First-principles data

| crystal | symmetry | case | method | remark | result |
|---|---|---|---|---|---|
| Ti3Mo2Co | P4/mmm | - | DFT-PBEsol | - | c13 131.4 GPa; c33 293.2 GPa; c44 34.99 GPa; largest local magnetic moment (spin contribution) 0.333 Bohr magnetons; νH 0.402; longitudinal sound speed in the polycrystalline material 5.590 km/s |
| Fe4CoAl2(0001) surface | No. 166 | 5.8 Å thick | vdW-DF2 | - | net magnetic moment μ 1.28 μB/atom |
| LiZnCl3 | - | neutral V_Li defect in a sheet, cell size N_atoms = 40 | DFT-r2SCAN | - | z_max − z_min of the atomic positions 7.736 Å; average outward displacement of the defect's nearest neighbors 0.033 Å; maximum host-atom displacement 0.179 Å |
| In3Ga2N2Sb3 | C2 | - | SevenNet-l3i5+D3(BJ) (machine-learned potential) | - | ΔHf 0.09 eV atom⁻¹ |
| W4Mo5(110) surface | No. 139 | 6.7 Å thick | DFT-HSE06 | doubtful: it includes the strain energy of another functional's geometry | specific surface energy 3.55 J/m² |
| Cu3Au-type Pd3Sn(311) surface | - | 7.2 Å thick | rev-vdW-DF2 | doubtful: it includes the strain energy of another functional's geometry | specific surface energy 1.68 J/m² |
| rock-salt titanium carbide | No. 225 | Na_Ti defect, substituted fraction x = 1/16 | r²SCAN+D3(BJ) | - | DOS near EF (about ±0.4 eV) 0.241 states/eV per atom |
| CaLa2Zn | No. 123 | neutral V_Ca defect, supercell size: 32 atoms, reference: pure elements | DFT-r2SCAN | - | formation enthalpy 1.27 eV |
| Fe3Pt2Pd | - | slab cut parallel to the (101) plane, ~10 Å thick ({301} of the parent tetragonal lattice) | DFT (LDA) | - | net magnetic moment μ 1.63 μB/atom |
| Ga2Se2Te | I41md | Hg substituting for Ga, 1 in 16 | DFT-PBEsol | - | substitutional energy 1.50 eV |
| BaCa3Pd | - | (10-10) film, about 14 Å thick (on the ordered crystal's own axes), with Eu for the outermost Ba | DFT-r2SCAN | - | net magnetic moment μ 0.83 μB/atom |
| Rh3Cu(10-10) surface | No. 166 | 7.7 Å thick | DFT-HSE06 | - | work function Φ 4.73 eV |
| LiNbO3-type lithium tantalate | - | Ca_Li defect, substituted fraction x = 1/8 | PET-OMat-S (machine-learned potential) | - | substitutional energy -1.15 eV |
| BaIrNiAs2(100) surface | No. 119 | 10.0 Å thick | DFT-r2SCAN | - | work function Φ 3.50 eV |
| orthorhombic lanthanum yttrium oxide(001) surface | - | 8.8 Å thick | r²SCAN+D3(BJ)-ATM | - | conduction band minimum below the vacuum level 1.60 eV |
| Ba2IrZnN | No. 123 | - | optPBE-vdW | - | ΔHf -0.54 eV atom⁻¹ |
| Cs4Cu2SbBi | Amm2 | neutral Sb vacancy, 32-atom cell, from the pure elements | r²SCAN+D3(BJ) | - | formation enthalpy 3.35 eV |
| V4CrFe3 | No. 123 | neutral Cr_V defect (8-fold site), supercell size: 32 atoms, reference: pure elements | r²SCAN+rVV10 | doubtful: it includes the strain energy of another functional's geometry | formation enthalpy 0.63 eV |
| Mg4NiAu2 | No. 166 | - | PET-OMat-S (machine-learned potential) | - | ΔHf -0.43 eV atom⁻¹ |
| Te2Se | No. 186 | 2D sheet, 1L | r²SCAN+D3(BJ) | - | electron band mass 0.11 mₑ |
| AuAg5(110) surface | No. 123 | 6.1 Å thick | DFT-r2SCAN | - | work function Φ 4.38 eV |
| BaMgCuAs2 | No. 119 | - | DFT-r2SCAN | - | cell length a 4.215 Å; cell length c 12.98 Å |
| Mg3ZnAl(110) surface | No. 12 | 4.2 Å thick | HISS | - | computed band gap 0.00 eV |
| beryllium selenide | No. 164 | S_Se defect, substituted fraction x = 1/18 | r²SCAN+D3(BJ) | - | substitutional energy -0.61 eV |
| YAgHfS4 | Imma | Ta substituting for Hf, 12.5% Ta | HISS | doubtful | computed width of the largest electronic gap close to EF 1.311 eV |
| Sn2HfSiO6 | No. 146 | 2D sheet, 1L | r²SCAN+rVV10 | - | cleaving energy 0.26 J/m² |
| Bi3Sb2S | No. 12 | - | DFT-HSE06 | - | computed band gap 0.00 eV |
| Mg3Cd3Se2Te4 | No. 156 | Zn_Mg defect (site 2 of 3), substituted fraction x = 1/9 | PET-MAD-S 1.6 (machine-learned potential) | - | substitutional energy 1.07 eV |
| Mo3VS4Te4 | Imm2 | neutral Te vacancy (next to 1 Mo and 2 V), 24-atom cell, from the pure elements | PET-OMat-S (machine-learned potential) | doubtful: it includes the strain energy of another functional's geometry | formation enthalpy 1.94 eV |
| TiNbNi2Zn2 | P-3m1 | - | PET-OMat-S (machine-learned potential) | - | mean atomic volume 13.8 Å³/atom |
| Zr2NiAl8 | No. 123 | neutral V_Al defect (site 3 of 3), supercell size: 44 atoms, reference: pure elements | DFT-PBEsol | doubtful | formation enthalpy 1.42 eV |
| CsRbBr2F2(100) surface | No. 107 | 4.2 Å thick | r²SCAN+D3(BJ) | - | IP 5.13 eV |